Calculated properties

Cu2 Mg1 S4 Si1 in Pmn2₁ | DFT-r2SCAN | Frohlich mass (hole) 1.3 m_e | Fröhlich effective mass for electrons 0.28 m_e
BeGeAs2 in I-42d | DFT-r2SCAN | Frohlich mass (hole) 0.35 m_e | Fröhlich effective mass for electrons 0.33 m_e
Al7 B1 N8 in Cm | DFT-r2SCAN | Frohlich mass (hole) 1.7 m_e | Fröhlich effective mass for electrons 0.48 m_e
PrCuO2 in R-3m | DFT-r2SCAN | Frohlich mass (hole) 2.0 m_e | Fröhlich effective mass for electrons 0.69 m_e
magnesium orthovanadate (Mg₃V₂O₈) in Cmce | DFT-r2SCAN | Frohlich mass (hole) 4.0 m_e | Fröhlich effective mass for electrons 7.3 m_e
cadmium indium selenide (CdIn₂Se₄) in I-42m | DFT-r2SCAN | Frohlich mass (hole) 0.62 m_e | Fröhlich effective mass for electrons 0.14 m_e
half-Heusler TiPtSn in F-43m | DFT-r2SCAN | Frohlich mass (hole) 1.4 m_e | Fröhlich effective mass for electrons 0.69 m_e
Cu2 O2 Sr1 in I4₁/amd | DFT-r2SCAN | Frohlich mass (hole) 1.4 m_e | Fröhlich effective mass for electrons 0.33 m_e
orthorhombic copper zinc silicon selenide | DFT-r2SCAN | Frohlich mass (hole) 0.74 m_e | Fröhlich effective mass for electrons 0.14 m_e
arsenopyrite-type RuSbS | DFT-r2SCAN | Frohlich mass (hole) 0.70 m_e | Fröhlich effective mass for electrons 1.7 m_e
CaGeO3 wollastonite in P-1 | DFT-r2SCAN | Frohlich mass (hole) 9.0 m_e | Fröhlich effective mass for electrons 0.46 m_e
barium tritelluride (BaTe₃) in P-42₁m | DFT-r2SCAN | Frohlich mass (hole) 1.1 m_e | Fröhlich effective mass for electrons 0.64 m_e
monoclinic Li2SnO3 in C2/c | DFT-r2SCAN | Frohlich mass (hole) 3.6 m_e | Fröhlich effective mass for electrons 0.46 m_e
gallium(III) nitride (GaN) | DFT-r2SCAN | Frohlich mass (hole) 1.3 m_e | Fröhlich effective mass for electrons 0.19 m_e
magnesium tetrafluoroborate (Mg(BF₄)₂) in C2/m | DFT-r2SCAN | Frohlich mass (hole) 9.7 m_e | Fröhlich effective mass for electrons 0.63 m_e
wolframite-type gallium niobate | DFT-r2SCAN | Frohlich mass (hole) 2.9 m_e | Fröhlich effective mass for electrons 1.3 m_e
Bi1 Si1 Te3 in P-31m | DFT-r2SCAN | Frohlich mass (hole) 0.92 m_e | Fröhlich effective mass for electrons 0.25 m_e
Al5P3Se3 in Pmm2 | DFT-r2SCAN | Frohlich mass (hole) 1.6 m_e | Fröhlich effective mass for electrons 0.39 m_e
BaSb2O6 in P-31m | DFT-r2SCAN | Frohlich mass (hole) 3.3 m_e | Fröhlich effective mass for electrons 0.44 m_e
Ag1 Cd1 Cu1 Si1 Te4 in I-4 | DFT-r2SCAN | Frohlich mass (hole) 0.40 m_e | Fröhlich effective mass for electrons 0.091 m_e
beta-calcium tetraborate | DFT-r2SCAN | Frohlich mass (hole) 4.5 m_e | Fröhlich effective mass for electrons 2.1 m_e
wurtzite boron phosphide in P6₃mc | DFT-r2SCAN | Frohlich mass (hole) 0.39 m_e | Fröhlich effective mass for electrons 0.35 m_e
theta-Al2O3 in C2/m | DFT-r2SCAN | Frohlich mass (hole) 3.6 m_e | Fröhlich effective mass for electrons 0.40 m_e
zinc(II) oxide (ZnO) | DFT-r2SCAN | Frohlich mass (hole) 1.5 m_e | Fröhlich effective mass for electrons 0.20 m_e
Na2TiI6 in P21/c | DFT-r2SCAN | Frohlich mass (hole) 1.1 m_e | Fröhlich effective mass for electrons 1.7 m_e
ordered GaAs₀.₇₅P₀.₂₅ in P-43m | DFT-r2SCAN | Frohlich mass (hole) 0.39 m_e | Fröhlich effective mass for electrons 0.072 m_e
SrHfO3 in Pnma | DFT-r2SCAN | Frohlich mass (hole) 8.0 m_e | Fröhlich effective mass for electrons 0.76 m_e
InAlP2 in I-42d | DFT-r2SCAN | Frohlich mass (hole) 0.66 m_e | Fröhlich effective mass for electrons 0.39 m_e
cubic aluminium phosphide | DFT-r2SCAN | Frohlich mass (hole) 0.74 m_e | Fröhlich effective mass for electrons 0.35 m_e
Ba1 Cu1 S3 Sc1 in Cmcm | DFT-r2SCAN | Frohlich mass (hole) 0.82 m_e | Fröhlich effective mass for electrons 0.76 m_e
MgHgS2 in P3m1 | DFT-r2SCAN | Frohlich mass (hole) 0.87 m_e | Fröhlich effective mass for electrons 0.15 m_e
H6 Li2 Ni1 Sr1 in C2/m | DFT-r2SCAN | Frohlich mass (hole) 0.69 m_e | Fröhlich effective mass for electrons 0.80 m_e